Calculated properties

formula & system & theory & remark & surface stress along the cell's 5.09 Å edge (positive if tensile) [N/m] & surface stress perpendicular to the cell's 5.09 Å edge (positive if tensile) [N/m] & magnitude of the shear surface stress along the cell's 5.09 Å edge [N/m] \\
\hline
substrate-free ultrathin HfO$_{2}$ film (polar orthorhombic Pmn21 parent phase, (010) orientation, 6 cation layers) & indexed on a 3.4 × 5.1 × 3.8 Å cell, bare & r2SCAN+rVV10 & not checked against measurements & 2.32 & 2.86 & 2.50 \\